DFT results

formula	symmetry	system	method	remark	result
BaPtTeO6	P312	-	HSE	-	computed least direct gap 4.04 eV; computed band gap with spin-orbit coupling 3.85 eV; density 6.68 g/cm³; energy above competing phases -66 meV/atom
Hf4Zr2Sn3N4	P3m1	-	r²SCAN	-	shear modulus 92 GPa; Young's modulus 231 GPa
monoclinic La$_{2}$GaN$_{3}$(0 1 0) surface	C2/c, No. 15	-	HSE06, as a correction to r2SCAN+rVV10	about 1.5 eV more on a face of like energy	ionisation energy by HSE06 at the most stable face 2.73 eV; electron affinity by HSE06 0.09 eV
hexagonal NaYPt$_{6}$Au$_{2}$B$_{2}$(0001) surface	P6/mmm, No. 191	slab: large	r²SCAN	-	adsorption energy of H by r2SCAN -0.45 eV; adsorption energy of S by r2SCAN -1.27 eV; adsorption energy of H less that of S by r2SCAN 0.82 eV